First-principles data

Compound; Space group; Method; Formation energy per atom [eV/atom]
Rh1 Ti1 V2; F-43m; r2SCAN meta-GGA; -0.38
In2 Sr3 Zn2; C2/m; r2SCAN meta-GGA; -0.40
Ba1 Ni2 P2 Y1; P-3m1; r2SCAN meta-GGA; -1.11
B2 Ru1 Ta2; P4/mbm; r2SCAN meta-GGA; -0.73
O12 Te1 Yb6; R-3; r2SCAN meta-GGA; -3.07
Br8 Cs3 Cu2 Mn1; P-3m1; r2SCAN+U+rVV10; -1.28
CaPd3Al5; Cmcm; r2SCAN meta-GGA; -0.69
Ag1 Al1 In4 Se8; P-42m; r2SCAN+rVV10; -0.68